Simulation summary

According to transition-state theory on ωB97M-V//r²SCAN+rVV10, the reaction [C4H10O2Si]H* + Ru(EtCp)2 → [C4H10O2Si]Ru(EtCp)* + EtCpH (Ru(EtCp)2 = bis(ethylcyclopentadienyl)ruthenium) at a full inhibitor layer of butyltrihydroxysilane (bound by Si(nBu)(OH)3 + H* → SiC4H11O2* + H2O; 2.8 per nm²) on amorphous SiO2 with 4.1 OH/nm² (surface cell area 1.45 nm², p = 10 Pa) (remark: not checked against measurements; one patch of a glass that a learned potential made; the slab has a lower form; with estimated vibrations) has a log10[k_des(product) (s⁻¹)] at 250 °C of 7.6.